{"compound": "hexagonal GdHICl", "space_group": "P6₃mc, #186", "method": "HSE06", "computed band gap [eV]": 4.30}